Simulation summary

- Hf5Zn [P4/mmm], (110) surface, 6.7 Å film: DFT-LDA (remark: doubtful: it includes the strain energy of another functional's geometry) surface energy per unit area 2.04 J/m2
- WIrRh [P21/m], (010) facet, 6.5 Å slab: r2SCAN+SOC (remark: doubtful: it includes the strain energy of another functional's geometry) surface energy per unit area 2.79 J/m2
- CoTi2Si2 [P4/mbm], (100) facet, 11.8 Å slab: r2SCAN meta-GGA surface energy per unit area 2.41 J/m2
- MnP-type PdSi [Pnma], (110) facet, 4.4 Å slab: rev-vdW-DF2 (remark: doubtful: it includes the strain energy of another functional's geometry) surface energy per unit area 1.76 J/m2
- Y2PtAl [P4/mmm], (110) facet, 5.0 Å slab: HSE06 hybrid DFT (remark: doubtful: it includes the strain energy of another functional's geometry) surface energy per unit area 1.21 J/m2
- Mo4GaGeC2 [P-6m2], (11-20) facet, 7.7 Å slab: DFT (PBEsol) surface energy per unit area 2.40 J/m2
- Li2Ba2ZrS5 [C2/m], (010) facet, 8.0 Å slab: PET-OMat-S (machine-learned potential) surface energy per unit area 0.44 J/m2
- NbVB [I4/mmm], (100) facet, 4.9 Å slab: MACE-MPA-0 (machine-learned potential) surface energy per unit area 2.87 J/m2
- V2Pt [I4/mmm], (110) surface, 9.3 Å film: DFT (PBEsol) surface energy per unit area 2.94 J/m2
- RuN2 [Pnnm], (001) facet, 5.3 Å slab: r2SCAN+SOC surface energy per unit area 1.59 J/m2
- Ir2ZnGa [P4/mmm], (110) facet, 10.6 Å slab: HISS (remark: doubtful: it includes the strain energy of another functional's geometry) surface energy per unit area 2.24 J/m2
- Ta4Ru [I4/m], (110) facet, 10.2 Å slab: PET-OMAD-S (machine-learned potential) surface energy per unit area 3.14 J/m2
- Sc2ZrN3 [Immm], (001) facet, 9.5 Å slab: DFT (PBEsol) surface energy per unit area 2.78 J/m2
- MgMnP [P4/nmm], (100) facet, 5.6 Å slab: HSE06 hybrid DFT (remark: doubtful: it includes the strain energy of another functional's geometry) surface energy per unit area 0.79 J/m2
- Zn5SeTe4 [I-4m2], (100) surface, 4.2 Å film: HISS (remark: doubtful: it includes the strain energy of another functional's geometry) surface energy per unit area 0.26 J/m2
- LiCdBO3 [P-1], (001) surface, 11.0 Å film: DFT (PBEsol) surface energy per unit area 0.32 J/m2
- Fe4Ni5 [I4/mmm], (100) facet, 3.8 Å slab: HISS (remark: doubtful: it includes the strain energy of another functional's geometry) surface energy per unit area 1.83 J/m2
- Ca3HfZr2N6 [C2/m], (100) facet, 14.1 Å slab: HSE06 hybrid DFT surface energy per unit area 1.00 J/m2
- Ba2CaRuO6 [Fm-3m], (110) facet, 8.8 Å slab: DFT (PBEsol) (remark: not the ground state) surface energy per unit area 0.94 J/m2
- MgY2Ga2 [P4/mbm], (100) surface, 7.3 Å film: PET-OMAD-S (machine-learned potential) surface energy per unit area 1.26 J/m2
- BaCaCdAsBi [Cmc21], (100) facet, 9.1 Å slab: DFT (PBEsol) surface energy per unit area 0.68 J/m2
- monoclinic wolframite-type CuWO4 [P2/c], (010) facet, 5.5 Å slab: MACE-MPA-0 (machine-learned potential) (remark: not the ground state) surface energy per unit area 0.23 J/m2
- Au2ZnAl2 [Pmmn], (010) facet, 6.5 Å slab: HSE06 hybrid DFT (remark: doubtful: it includes the strain energy of another functional's geometry) surface energy per unit area 1.07 J/m2
- Co2PdNi2 [I4/mmm], (110) facet, 7.2 Å slab: HSE06 hybrid DFT (remark: doubtful: it includes the strain energy of another functional's geometry) surface energy per unit area 1.42 J/m2